When CaPbZr2O6 in Pmm2 is calculated with LDA+U (remark: doubtful), the effective mass of electrons is 0.93 m_0.
When orthorhombic Ba₂Cl₃F in Pmc2₁, No. 26 is calculated with PBEsol, the effective mass of electrons is 0.81 m_0.
When a free-standing 2D crystal of δ-GaSe (3 layers) is calculated with PBEsol+D3(BJ), the effective mass of electrons is 0.13 m_0.
We ran PBE on Sn3SiO8 in P2 and found that its effective mass of electrons is 0.22 m_0.
We ran LAK on hexagonal Na₃Cl₂Br in P6̄m2, No. 187 and found that its effective mass of electrons is 0.41 m_0.
When Cs2NaGaCl6 in R-3m is calculated with PBE+D3(BJ), the effective mass of electrons is 0.77 m_0.
When a free-standing 2D crystal of trigonal PtS₂ in P3̄m1, No. 164 (1 layer) is calculated with PBE+D3(BJ), the effective mass of electrons is 0.39 m_0.
When a free-standing 2D crystal of rhombohedral Bi₂Te₃ in R3̄m, No. 166 (1 layer) is calculated with revPBE+D3(BJ), the effective mass of electrons is 0.10 m_0.
When rhombohedral ordered Mg₀.₅Zn₀.₅Se in R3m, No. 160 is calculated with GLLB-SC, the effective mass of electrons is 0.16 m_0.
When monoclinic Ag₂Nb₂N₃F₃ in C2, No. 5 is calculated with r²SCAN, the effective mass of electrons is 1.63 m_0.
We ran PBE+D3(BJ) on a free-standing 2D crystal of monoclinic Sb₄Ga₂Se₆Te₃ in Cm, No. 8 (1 layer) and found that its effective mass of electrons is 0.42 m_0.
We ran PBE on a free-standing 2D crystal of monoclinic HfSSe in Cm, No. 8 (2 layers) (remark: doubtful) and found that its effective mass of electrons is 0.37 m_0.
When monoclinic Cd₆SeTe₅ in Cm, No. 8 is calculated with PBEsol, the effective mass of electrons is 0.05 m_0.
We ran PBE+D3(BJ) on trigonal SbI₃ and found that its effective mass of electrons is 0.50 m_0.
We ran rSCAN on monoclinic Al₃GaAs₃Sb in Pm, No. 6 (remark: doubtful) and found that its effective mass of electrons is 0.18 m_0.
We ran LAK on tetragonal SrCa₂AsBr₃ in P4/mmm, No. 123 and found that its effective mass of electrons is 0.44 m_0.